DFT results

PBEsol+DMFT run on WNb4CN4 (P-6m2, #187) finished: maximum long-time d-shell magnetic moment in the paramagnetic phase = 0.075 μ_B, largest instantaneous d-shell moment m_inst = 1.621 μ_B, quasiparticle mass renormalization = 1.060
DFT (LDA) run on In2Al2N3Sb (Pm), +1.5% biaxial strain in the (100) plane finished: density of electronic states g(E) within roughly 0.2 eV on either side of the Fermi level = 0.149 states/eV per atom